Relaxed structures from a DFT study of SiFI2 adsorbed on Si-terminated HfSi(210) (axes b < c < a)

They can include metastable forms and reference structures, such as a clean host or a free molecule. Learned potentials proposed many of the starting structures, and made any amorphous part.

A slab (FHf24I2Si25), relaxed in rev-vdW-DF2 with the first 20 atoms held:
52
Lattice="11.48 0 0 -4.7718 9.3161 0 0 0 22.5" pbc="T T F"
Si 0.788 1.233 6
Si 4.815 4.577 6
Si -1.598 5.891 6
Si 2.429 9.235 6
Hf 9.566 1.217 6.156
Hf 3.223 2.393 6.156
Hf 7.18 5.875 6.156
Hf 0.837 7.051 6.156
Hf 6.514 2.595 6.669
Hf 0.172 3.771 6.669
Hf 4.129 7.253 6.669
Hf -2.214 8.428 6.669
Si 4.923 0.411 6.825
Si 8.95 3.754 6.825
Si 2.537 5.069 6.825
Si 6.564 8.412 6.825
Si 2.329 3.303 8.543
Si 7.395 4.618 8.543
Si -0.057 7.961 8.543
Si 5.009 9.276 8.543
Hf -1.646 5.772 8.75
Hf 2.306 9.28 8.748
Hf 0.736 1.111 8.758
Hf 4.69 4.615 8.759
Hf 4.033 1.348 9.243
Hf 9.178 2.486 9.246
Hf 1.644 5.998 9.219
Hf 6.8 7.134 9.239
Si 0.073 3.764 9.345
Si -2.31 8.427 9.35
Si 6.457 2.527 9.405
Si 4.075 7.183 9.396
Hf 2.241 3.363 11.176
Hf 7.378 4.553 11.186
Hf -0.151 8.011 11.172
Hf 4.988 9.193 11.216
Si -0.142 2.103 11.348
Si -2.523 6.751 11.331
Si 2.545 7.976 11.259
Si 4.953 3.334 11.364
Hf 1.586 0.1 11.631
Hf -0.797 4.76 11.618
Hf 6.747 1.227 11.784
Hf 4.351 5.912 11.771
Si 9.06 2.595 12.022
Si 1.572 5.888 12.019
Si 6.7 7.197 12.021
Si 3.963 1.22 12.052
Si 4.59 8.998 13.815
I 6.926 0.591 14.653
I 4.177 6.43 14.691
F 10.23 0.206 15.08

A slab (FHf24I2Si25), relaxed in rev-vdW-DF2 with the first 20 atoms held:
52
Lattice="11.48 0 0 -4.7718 9.3161 0 0 0 22.5" pbc="T T F"
Si 0.788 1.233 6
Si 4.815 4.577 6
Si -1.598 5.891 6
Si 2.429 9.235 6
Hf 9.566 1.217 6.156
Hf 3.223 2.393 6.156
Hf 7.18 5.875 6.156
Hf 0.837 7.051 6.156
Hf 6.514 2.595 6.669
Hf 0.172 3.771 6.669
Hf 4.129 7.253 6.669
Hf -2.214 8.428 6.669
Si 4.923 0.411 6.825
Si 8.95 3.754 6.825
Si 2.537 5.069 6.825
Si 6.564 8.412 6.825
Si 2.329 3.303 8.543
Si 7.395 4.618 8.543
Si -0.057 7.961 8.543
Si 5.009 9.276 8.543
Hf -1.624 5.757 8.722
Hf 2.305 9.273 8.735
Hf 0.73 1.113 8.763
Hf 4.693 4.616 8.761
Hf 4.032 1.349 9.241
Hf 9.188 2.48 9.242
Hf 1.647 5.99 9.221
Hf 6.807 7.151 9.221
Si 6.456 2.522 9.344
Si -2.303 8.443 9.345
Si 0.084 3.764 9.391
Si 4.075 7.174 9.374
Si -2.526 6.703 11.105
Hf 2.251 3.32 11.181
Hf 7.407 4.472 11.163
Hf -0.169 7.978 11.245
Si 2.514 7.963 11.222
Hf 4.962 9.154 11.246
Si 4.96 3.337 11.348
Si -0.145 2.054 11.367
Hf 6.736 1.227 11.609
Hf 1.615 0.069 11.747
Hf 4.351 5.932 11.723
Hf -0.797 4.763 11.753
Si 4.02 1.214 12.05
Si 1.675 5.825 11.99
Si 6.784 7.078 11.981
Si 9.045 2.513 12.059
F -3.338 9.237 13.947
I -0.998 6.644 14.102
I 4.458 7.884 14.092
Si 7.526 7.587 14.261

A slab (FHf24I2Si25), relaxed in rev-vdW-DF2 with the first 20 atoms held:
52
Lattice="11.48 0 0 -4.7718 9.3161 0 0 0 22.5" pbc="T T F"
Si 0.788 1.233 6
Si 4.815 4.577 6
Si -1.598 5.891 6
Si 2.429 9.235 6
Hf 9.566 1.217 6.156
Hf 3.223 2.393 6.156
Hf 7.18 5.875 6.156
Hf 0.837 7.051 6.156
Hf 6.514 2.595 6.669
Hf 0.172 3.771 6.669
Hf 4.129 7.253 6.669
Hf -2.214 8.428 6.669
Si 4.923 0.411 6.825
Si 8.95 3.754 6.825
Si 2.537 5.069 6.825
Si 6.564 8.412 6.825
Si 2.329 3.303 8.543
Si 7.395 4.618 8.543
Si -0.057 7.961 8.543
Si 5.009 9.276 8.543
Hf 0.737 1.109 8.755
Hf 4.691 4.614 8.752
Hf -1.642 5.77 8.757
Hf 2.305 9.269 8.76
Hf 4.026 1.345 9.247
Hf 9.188 2.489 9.244
Hf 1.646 5.997 9.236
Hf 6.8 7.133 9.207
Si 6.457 2.525 9.359
Si 0.081 3.762 9.35
Si 4.072 7.179 9.399
Si -2.311 8.434 9.39
Hf 2.25 3.356 11.187
Hf 7.391 4.537 11.172
Hf -0.131 8.008 11.183
Hf 4.983 9.187 11.208
Si -0.14 2.085 11.326
Si -2.501 6.742 11.331
Si 2.561 7.981 11.342
Si 4.959 3.335 11.35
Hf 6.757 1.252 11.638
Hf -0.786 4.749 11.626
Hf 1.587 0.091 11.79
Hf 4.365 5.907 11.774
Si 6.707 7.147 11.921
Si 9.056 2.573 12.036
Si 1.586 5.878 12.048
Si 4.013 1.215 12.065
Si 5.122 8.98 13.841
I 0.989 0.026 14.701
I 4.472 6.462 14.712
F 9.171 0.433 15.075

A slab (FHf24I2Si25), relaxed in rev-vdW-DF2 with the first 20 atoms held:
52
Lattice="11.48 0 0 -4.7718 9.3161 0 0 0 22.5" pbc="T T F"
Si 0.788 1.233 6
Si 4.815 4.577 6
Si -1.598 5.891 6
Si 2.429 9.235 6
Hf 9.566 1.217 6.156
Hf 3.223 2.393 6.156
Hf 7.18 5.875 6.156
Hf 0.837 7.051 6.156
Hf 6.514 2.595 6.669
Hf 0.172 3.771 6.669
Hf 4.129 7.253 6.669
Hf -2.214 8.428 6.669
Si 4.923 0.411 6.825
Si 8.95 3.754 6.825
Si 2.537 5.069 6.825
Si 6.564 8.412 6.825
Si 2.329 3.303 8.543
Si 7.395 4.618 8.543
Si -0.057 7.961 8.543
Si 5.009 9.276 8.543
Hf 0.753 1.102 8.733
Hf 4.694 4.623 8.723
Hf -1.655 5.774 8.768
Hf 2.304 9.275 8.762
Hf 4.03 1.335 9.223
Hf 9.199 2.487 9.229
Hf 1.645 6.007 9.244
Hf 6.808 7.138 9.239
Si 4.072 7.184 9.344
Si 6.464 2.516 9.373
Si 0.08 3.781 9.354
Si -2.304 8.425 9.406
Si -0.094 2.054 11.178
Si 4.908 3.318 11.195
Hf 2.243 3.361 11.175
Hf 7.364 4.497 11.249
Hf -0.136 8.01 11.193
Hf 5.033 9.13 11.165
Si -2.512 6.716 11.385
Si 2.577 8.006 11.352
Hf 4.352 5.891 11.608
Hf 6.715 1.277 11.726
Hf 1.572 0.096 11.818
Hf -0.756 4.722 11.754
Si 4.001 1.229 12.033
Si 9.161 2.413 11.967
Si 6.662 7.137 12.032
Si 1.638 5.888 12.055
F -0.802 4.391 13.945
I 6.817 3.228 14.075
Si 9.87 2.827 14.267
I 0.875 0.99 14.502

A slab (FHf24I2Si25), relaxed in rev-vdW-DF2 with the first 20 atoms held:
52
Lattice="11.48 0 0 -4.7718 9.3161 0 0 0 22.5" pbc="T T F"
Si 0.788 1.233 6
Si 4.815 4.577 6
Si -1.598 5.891 6
Si 2.429 9.235 6
Hf 9.566 1.217 6.156
Hf 3.223 2.393 6.156
Hf 7.18 5.875 6.156
Hf 0.837 7.051 6.156
Hf 6.514 2.595 6.669
Hf 0.172 3.771 6.669
Hf 4.129 7.253 6.669
Hf -2.214 8.428 6.669
Si 4.923 0.411 6.825
Si 8.95 3.754 6.825
Si 2.537 5.069 6.825
Si 6.564 8.412 6.825
Si 2.329 3.303 8.543
Si 7.395 4.618 8.543
Si -0.057 7.961 8.543
Si 5.009 9.276 8.543
Hf 2.305 9.28 8.739
Hf 0.739 1.113 8.761
Hf 4.694 4.614 8.75
Hf -1.648 5.767 8.753
Hf 4.032 1.34 9.229
Hf 9.175 2.489 9.243
Hf 1.639 6.002 9.222
Hf 6.799 7.143 9.244
Si 4.072 7.184 9.339
Si -2.307 8.418 9.344
Si 6.456 2.526 9.405
Si 0.072 3.772 9.385
Hf 2.26 3.344 11.171
Hf -0.136 8.008 11.172
Hf 5.022 9.176 11.169
Si -0.103 2.083 11.345
Si 4.95 3.315 11.334
Hf 7.373 4.52 11.286
Si -2.53 6.736 11.315
Si 2.588 7.979 11.299
Hf 1.589 0.078 11.621
Hf 4.373 5.902 11.607
Hf 6.707 1.2 11.777
Hf -0.755 4.782 11.764
Si 3.933 1.213 12.012
Si 9.088 2.447 11.993
Si 1.672 5.876 12.009
Si 6.664 7.215 12.043
F 7.378 4.419 13.691
Si 8.533 3.257 14.233
I 6.483 1.157 14.607
I -0.906 5.241 14.584
